Calculated properties

Compound; Space group; Case; Theory; Remark; Result
Cu3AgIn4S8; C2; -; SevenNet-0+D3(BJ) (machine-learned potential); -; heat of formation -0.50 eV per atom
orthorhombic BAlN2 (010); #31; 20.2 Å thin film; HSE06@PBE; doubtful: the step to a band edge, which was taken from another method's bands, may not hold here; VBM depth below vacuum 4.97 eV
monoclinic W3V2; #12; -; PET-OMat-S (machine-learned potential); -; bulk modulus 246 GPa
monoclinic ordered BiSbTe0.25Se2.75; #6; -; HSE06; doubtful: it includes the strain energy of another functional's geometry; ΔE_mix vs. C2/m BiSbTe3 and C2/m BiSbSe3 -5.386 meV/atom